Computed values

CaMgNiGe2 in I-4m2, neutral O interstitial defect, vs. pure elements, 25 atoms/cell by r2SCAN-L (remark: doubtful: it includes the strain energy of another functional's geometry) => E_form -2.26 eV
La2Rh4AlGe3 in P-4m2, neutral Rh vacancy (site 1 of 3), 30-atom cell, from the pure elements by HSE06 (remark: doubtful: it includes the strain energy of another functional's geometry) => E_form 2.33 eV
AgHg2InSe4 in I-42m, neutral In vacancy, vs. pure elements, 32 atoms/cell by HSE06 (remark: doubtful: it includes the strain energy of another functional's geometry) => E_form 4.59 eV
GaAlNP in Cm, neutral P vacancy (site 3 of 3), vs. pure elements, 36 atoms/cell by MACE-MPA-0 (machine-learned potential) => E_form 2.27 eV
Sc3Pd2Ge4 in C2/m, neutral Pd vacancy, 27-atom cell, from the pure elements by HSE06 (remark: doubtful: it includes the strain energy of another functional's geometry) => E_form 1.81 eV
Sr2AgZn4Ga3 in P-4m2, neutral Zn self-interstitial, vs. pure elements, 30 atoms/cell by MACE-MPA-0 (machine-learned potential) => E_form 1.16 eV
CdZn3Se4 in Pmm2, neutral Se vacancy (next to 1 Cd and 3 Zn), 32-atom cell, from the pure elements by PBEsol => E_form 3.09 eV
UAsS in I4/mmm, neutral S vacancy, vs. pure elements, 30 atoms/cell by SOGGA (remark: doubtful: it includes the strain energy of another functional's geometry) => E_form 4.60 eV